* an SnS-type monolayer of SnSe, at -2% strain along the zigzag axis with the other axis held, in a form with no polar shift, on the polar form's lattice: HSE06 on r2SCAN+rVV10 geometries (remark: not checked against measurements) energy measured from that of the polar phase 64.75 meV per 4-atom cell